Compound  Symmetry  System  Functional  on-site IFC of Ge (softest axis) [eV/Å²]  on-site force constant of Ge along the intermediate principal axis [eV/Å²]  Ge self-force constant along the stiffest principal axis [eV/Å²]
4H-carborundum  -  Ge_C center, 4H polytype, hexagonal (h) C site, neutral  r2SCAN  27.2  28.1  28.1
wurtzite beryllium monoxide  P6_3mc  Ge_Be center, neutral  HSE06  16.6  16.6  18.4